| Formula | Symmetry | Theory | Result |
|---|---|---|---|
| cubic Na₂TlBi | Fm3̄m | r2SCAN+rVV10 | density 6.99 g cm⁻³; E_compound − E_competing phases -23 meV/atom; cohesive energy of the solid 2.16 eV/atom |
| tetragonal TiNiPt₆ | P4/mmm | DFT (r2SCAN) | density 18.04 g cm⁻³; E_compound − E_competing phases -9 meV/atom; cohesive energy of the solid 5.97 eV/atom; density of states at the Fermi energy 0.84 per eV per atom |